According to r2SCAN+U, NiPtNbO6 (No. 102) has an electrons per atom (filled shells, O 2p) of 4.9 and a band centre from the Fermi level (filled shells, O 2p) of -3.43 eV.

According to r2SCAN, KTlTeO3 (No. 147) has an electrons per atom (filled shells, K 3p) of 6.0, a band centre from the valence band top (filled shells, K 3p) of -12.14 eV, an electrons per atom (filled shells, Tl 6s) of 1.9, a band centre from the valence band top (filled shells, Tl 6s) of -3.59 eV, an electrons per atom (filled shells, Tl 6p) of 0.6 and a band centre from the valence band top (filled shells, Tl 6p) of -2.52 eV.

At the r2SCAN+rVV10 level, Cs2NpSnTe4 (No. 10) shows an electrons per atom (filled shells, Cs 5p) of 6.0, a band centre from the valence band top (filled shells, Cs 5p) of -9.11 eV, an electrons per atom (filled shells, Np 6d) of 2.3, an electrons per atom (filled shells, Np 5f) of 4.0, a band centre from the valence band top (filled shells, Np 5f) of -1.28 eV and an electrons per atom (filled shells, Sn 5s) of 1.9.

At the r2SCAN level, NiIrSn2 (No. 164) shows an electrons per atom (filled shells, Ni 3d) of 8.9, a band centre from the Fermi level (filled shells, Ni 3d) of -1.91 eV, an electrons per atom (filled shells, Ir 5d) of 8.2, a band centre from the Fermi level (filled shells, Ir 5d) of -2.67 eV, an electrons per atom (filled shells, Sn 5s) of 1.5 and a band centre from the Fermi level (filled shells, Sn 5s) of -7.63 eV.

According to r2SCAN+rVV10, C16H16Cl2N4 (No. 2) has an electrons per atom (filled shells, C 2p) of 2.7, a band centre from the valence band top (filled shells, C 2p) of -5.13 eV, an electrons per atom (filled shells, H 1s) of 0.6, a band centre from the valence band top (filled shells, H 1s) of -5.33 eV, an electrons per atom (filled shells, N 2p) of 3.4 and a band centre from the valence band top (filled shells, N 2p) of -4.52 eV.

At the r2SCAN level, Ta2Nb4In3C3 (C2/c) shows an electrons per atom (filled shells, Ta 5d) of 3.9, a band centre from the Fermi level (filled shells, Ta 5d) of -3.39 eV, an electrons per atom (filled shells, Nb 4d) of 4.1, a band centre from the Fermi level (filled shells, Nb 4d) of -3.20 eV, an electrons per atom (filled shells, In 5s) of 1.1 and a band centre from the Fermi level (filled shells, In 5s) of -6.16 eV.

At the r2SCAN level, Dy3NiGaSe7 (P63) shows an electrons per atom (filled shells, Se 4p) of 4.7 and a band centre from the valence band top (filled shells, Se 4p) of -2.47 eV.

At the r2SCAN+rVV10 level, AmScSb (No. 129) shows an electrons per atom (filled shells, Am 6d) of 2.0, an electrons per atom (filled shells, Am 5f) of 6.8, a band centre from the Fermi level (filled shells, Am 5f) of -0.73 eV, an electrons per atom (filled shells, Sc 3d) of 1.9, a band centre from the Fermi level (filled shells, Sc 3d) of -1.82 eV and an electrons per atom (filled shells, Sb 5s) of 1.4.

At the r2SCAN level, Hf2ON2 (No. 14) shows an electrons per atom (filled shells, Hf 5d) of 1.9, a band centre from the valence band top (filled shells, Hf 5d) of -3.64 eV, an electrons per atom (filled shells, O 2p) of 4.9, a band centre from the valence band top (filled shells, O 2p) of -4.31 eV, an electrons per atom (filled shells, N 2p) of 4.2 and a band centre from the valence band top (filled shells, N 2p) of -2.42 eV.

According to r2SCAN, Sc2Pd3Cu2 (No. 12) has an electrons per atom (filled shells, Sc 3d) of 1.8, a band centre from the Fermi level (filled shells, Sc 3d) of -2.42 eV, an electrons per atom (filled shells, Pd 4d) of 9.4, a band centre from the Fermi level (filled shells, Pd 4d) of -3.16 eV, an electrons per atom (filled shells, Cu 3d) of 9.7 and a band centre from the Fermi level (filled shells, Cu 3d) of -2.85 eV.

At the r2SCAN+rVV10 level, Tl2U2SnSe6 (No. 12) shows an electrons per atom (filled shells, Tl 6s) of 1.9, a band centre from the Fermi level (filled shells, Tl 6s) of -5.07 eV, an electrons per atom (filled shells, Tl 6p) of 0.9, an electrons per atom (filled shells, U 6d) of 2.4, an electrons per atom (filled shells, U 5f) of 2.9 and a band centre from the Fermi level (filled shells, U 5f) of -1.00 eV.

According to r2SCAN, Y6Zn2S3 (No. 12) has an electrons per atom (filled shells, Y 4d) of 2.2, a band centre from the Fermi level (filled shells, Y 4d) of -2.19 eV, an electrons per atom (filled shells, Zn 3d) of 9.9, a band centre from the Fermi level (filled shells, Zn 3d) of -7.26 eV, an electrons per atom (filled shells, S 3p) of 4.6 and a band centre from the Fermi level (filled shells, S 3p) of -5.02 eV.

According to r2SCAN+rVV10, Rb2KYBr6 (No. 14) has an electrons per atom (filled shells, Rb 4p) of 6.0, a band centre from the valence band top (filled shells, Rb 4p) of -8.77 eV, an electrons per atom (filled shells, K 3p) of 6.0, a band centre from the valence band top (filled shells, K 3p) of -11.49 eV, an electrons per atom (filled shells, Y 4d) of 1.7 and an electrons per atom (filled shells, Br 4p) of 5.6.

At the r2SCAN level, LiRu2(P2O7)2 (No. 2) shows an electrons per atom (filled shells, Ru 4d) of 6.0, a band centre from the Fermi level (filled shells, Ru 4d) of -3.22 eV, an electrons per atom (filled shells, P 3p) of 1.0, a band centre from the Fermi level (filled shells, P 3p) of -7.37 eV, an electrons per atom (filled shells, O 2p) of 4.8 and a band centre from the Fermi level (filled shells, O 2p) of -5.20 eV.

According to r2SCAN+rVV10, C3H15Cl3MnNO3P (No. 4) has an electrons per atom (filled shells, C 2p) of 3.4, a band centre from the valence band top (filled shells, C 2p) of -5.79 eV, an electrons per atom (filled shells, P 3p) of 1.6, a band centre from the valence band top (filled shells, P 3p) of -5.83 eV, an electrons per atom (filled shells, O 2p) of 5.0 and a band centre from the valence band top (filled shells, O 2p) of -5.14 eV.

At the r2SCAN level, MnCo5Ge3 (P63/mcm) shows an electrons per atom (filled shells, Ge 4p) of 3.1 and a band centre from the Fermi level (filled shells, Ge 4p) of -4.57 eV.

According to r2SCAN, Co3Ni2Rh (No. 70) has an electrons per atom (filled shells, Co 3d) of 7.7, a band centre from the Fermi level (filled shells, Co 3d) of -2.93 eV, an electrons per atom (filled shells, Ni 3d) of 8.8, a band centre from the Fermi level (filled shells, Ni 3d) of -2.24 eV, an electrons per atom (filled shells, Rh 4d) of 8.4 and a band centre from the Fermi level (filled shells, Rh 4d) of -3.29 eV.

At the r2SCAN level, SrYSi3 (No. 63) shows an electrons per atom (filled shells, Y 4d) of 2.2, a band centre from the Fermi level (filled shells, Y 4d) of -2.67 eV, an electrons per atom (filled shells, Si 3p) of 3.1 and a band centre from the Fermi level (filled shells, Si 3p) of -3.89 eV.

At the r2SCAN+U+rVV10 level, CrF3·3H2O (No. 160) shows an electrons per atom (filled shells, F 2p) of 5.6 and a band centre from the valence band top (filled shells, F 2p) of -3.52 eV.

According to r2SCAN, HfOsGe (No. 189) has an electrons per atom (filled shells, Hf 5d) of 3.0, a band centre from the Fermi level (filled shells, Hf 5d) of -3.15 eV, an electrons per atom (filled shells, Os 5d) of 7.1, a band centre from the Fermi level (filled shells, Os 5d) of -2.91 eV, an electrons per atom (filled shells, Ge 4s) of 1.2 and a band centre from the Fermi level (filled shells, Ge 4s) of -10.23 eV.

According to r2SCAN, KCaBe2(BO3)2F (No. 163) has an electrons per atom (filled shells, F 2p) of 5.6 and a band centre from the valence band top (filled shells, F 2p) of -3.82 eV.

According to r2SCAN, Ti2PtGe2 (No. 12) has an electrons per atom (filled shells, Ge 4p) of 3.1 and a band centre from the Fermi level (filled shells, Ge 4p) of -4.04 eV.

At the r2SCAN level, Sr2Cu3SnGe4 (P-4m2) shows an electrons per atom (filled shells, Cu 3d) of 9.7, a band centre from the Fermi level (filled shells, Cu 3d) of -3.34 eV, an electrons per atom (filled shells, Sn 5s) of 1.3, a band centre from the Fermi level (filled shells, Sn 5s) of -8.39 eV, an electrons per atom (filled shells, Sn 5p) of 2.7 and a band centre from the Fermi level (filled shells, Sn 5p) of -4.47 eV.

At the r2SCAN+rVV10 level, Y[B(OH)4](SO4)·2H2O (No. 2) shows an electrons per atom (filled shells, Y 4d) of 1.1, a band centre from the valence band top (filled shells, Y 4d) of -3.55 eV, an electrons per atom (filled shells, H 1s) of 0.4, a band centre from the valence band top (filled shells, H 1s) of -6.45 eV, an electrons per atom (filled shells, B 2p) of 1.1 and a band centre from the valence band top (filled shells, B 2p) of -5.09 eV.